{"formula": "Cu2AuGa", "sg": "P4/mmm", "xc": "r²SCAN", "quadrupole coupling size (Au) [MHz]": 117, "highest NQR line (Au) [MHz]": 58.6}
{"formula": "C15H10BrHgI2N3O", "sg": "P2_1/m", "xc": "r2SCAN+rVV10", "field gradient Vzz (Hg) [×10²¹ V/m²]": -44.6, "field gradient's asymmetry (Hg)": 0.72, "quadrupole coupling size (Hg) [MHz]": 418, "highest NQR line (Hg) [MHz]": 226, "field gradient's asymmetry (O)": 0.04}
{"formula": "α-quartz BeF2", "sg": "P3121", "case": "at 300 K", "xc": "r²SCAN", "lattice thermal conductivity (a) [W/(m K)]": 3.0, "lattice thermal conductivity (b) [W/(m K)]": 3.0, "lattice thermal conductivity (c) [W/(m K)]": 5.5}
{"formula": "Eu2PtSi3", "sg": "P6/mmm", "xc": "r²SCAN", "field gradient Vzz (Pt) [×10²¹ V/m²]": 43.4, "field gradient's asymmetry (Pt)": 0.00, "field gradient's asymmetry (Si)": 0.51}
{"formula": "La2Mg4NiAu", "sg": "Amm2", "xc": "r²SCAN", "quadrupole coupling size (Au) [MHz]": 442, "highest NQR line (Au) [MHz]": 222}
{"formula": "triclinic La2W2O9", "case": "O self-interstitial, in the growth environment that most promotes this defect", "xc": "r2SCAN with HSE06 band edges", "formation energy with Fermi level at valence band top (charge +4) [eV]": -2.16}
{"formula": "Rb4Ag3F10", "sg": "I4/mmm", "xc": "r²SCAN", "mean field temperature [K]": 76, "Curie Weiss temperature [K]": 57, "magnon bandwidth [meV]": 248}
{"formula": "post-aragonite BaCO3", "case": "substitutional S on the O site, Wyckoff 4e, fractional coordinates (0.25, 0.55, 0.63), defect formation energy minimized over allowed chemical potentials", "xc": "r2SCAN with HSE06 band edges", "remark": "further charges may be stable", "formation energy with Fermi level in mid gap [eV]": 1.39}
{"formula": "ZrNi2P2", "sg": "P-3m1", "xc": "r2SCAN + SOC", "orbital moments (spins along a, Ni) [μB]": 0.015}
{"formula": "orthorhombic BaTiO3", "case": "Ti self-interstitial, in the growth environment that most promotes this defect", "xc": "r2SCAN with HSE06 band edges", "remark": "further charges may be stable; By its imaginary polar vibration the perfect crystal would distort at 0 K, and these numbers are for the undistorted form", "formation energy with Fermi level at valence band top (charge +2) [eV]": -2.36}
{"formula": "Ba2CaPd3O6", "sg": "Fmmm", "case": "H interstitial, in the growth environment that most promotes this defect", "xc": "r2SCAN with HSE06 band edges", "remark": "further charges may be stable", "formation energy with Fermi level at valence band top (charge +1) [eV]": -0.30}
{"formula": "NiIr3Sb12", "sg": "R-3", "case": "Ir-193 Mossbauer data", "xc": "r2SCAN+rVV10", "quadrupole splitting (Ir) [mm/s]": -0.58, "field gradient Vzz (Ir) [×10²¹ V/m²]": -3.73, "field gradient's asymmetry (Ir)": 0.12}
{"formula": "Na2HgO2", "sg": "I4/mmm", "case": "Hg-on-Na antisite defect, in the growth environment that most promotes this defect", "xc": "r2SCAN with HSE06 band edges", "formation energy with Fermi level at valence band top (charge +1) [eV]": -0.89}
{"formula": "a-Sc0.7Zn0.3O1.35/single-layer WS2 stack", "xc": "r²SCAN", "remark": "a learned potential made the glass; this method failed its lab check", "insulator density [g/cm³]": 4.191, "insulator's optical permittivity": 4.158}
{"formula": "WMo2Se2S4", "sg": "P3m1", "case": "electrons", "xc": "HSE06 + SOC", "highest power factor over relaxation time (with a coefficient of at least 100 microvolt per K, 300 K) [×10¹⁰ W/(m K² s)]": 5.7, "highest power factor over relaxation time (with a coefficient of at least 100 microvolt per K, 600 K) [×10¹⁰ W/(m K² s)]": 11, "highest power factor over relaxation time (with a coefficient of at least 100 microvolt per K, 900 K) [×10¹⁰ W/(m K² s)]": 20}
{"formula": "Pb2NbO2(SeO3)2Cl", "sg": "P2_1", "case": "Cl-on-O antisite defect, Wyckoff site 2a, (x, y, z) = (0.33, 0.51, 0.76), atomic chemical potentials minimizing the defect formation energy", "xc": "r2SCAN with HSE06 band edges", "formation energy with Fermi level in mid gap [eV]": 0.82}
{"formula": "Fr2N2Br", "sg": "C2/m", "xc": "HSE06", "sizes of the largest moments within atomic spheres (N) [μB]": 0.14}
{"formula": "CoNiAl2", "sg": "P4/mmm", "xc": "r2SCAN + SOC", "magnetic anisotropy constant [MJ/m³]": 0.040, "magnetic anisotropy energy [meV per magnetic atom]": 0.012, "magnetic anisotropy field [T]": 0.39, "magnetic hardness parameter": 0.86, "bound on the energy product [kJ/m³]": 13}
{"formula": "MoMnInC", "sg": "P-3m1", "xc": "r2SCAN + SOC", "orbital moments (spins along c, Mn) [μB]": 0.020, "orbital moments (spins along c, In) [μB]": -0.001, "orbital moments (spins along a, Mn) [μB]": 0.021, "orbital moments (spins along a, In) [μB]": -0.003}
{"formula": "Mg4NiO5", "sg": "C2/m", "xc": "GW (G0W0@r2SCAN)", "distance between the two spins' valence tops [eV]": 0.22, "distance between the two spins' conduction bottoms [eV]": 0.49}
{"formula": "Mg5WIr6", "sg": "Immm", "xc": "r²SCAN", "field gradient's asymmetry (W)": 0.23}
{"formula": "HgNiGe2O6", "sg": "C2/c", "xc": "r2SCAN+U", "field gradient Vzz (Hg) [×10²¹ V/m²]": -34.5, "field gradient's asymmetry (Hg)": 0.24, "quadrupole coupling size (Hg) [MHz]": 323, "highest NQR line (Hg) [MHz]": 163}
{"formula": "a-Sb26Te74", "xc": "r2SCAN+rVV10", "remark": "a learned potential made the glass; this method failed its lab check; its conductivities tend to be low", "Allen-Feldman thermal conductivity at 300 K [W/(m K)]": 0.161, "thermal diffusivity at 300 K [mm²/s]": 0.140}
{"formula": "RbTeF6", "sg": "R-3m", "xc": "HSE06", "calculated least direct gap [eV]": 1.59, "calculated band gap with spin-orbit coupling [eV]": 1.58}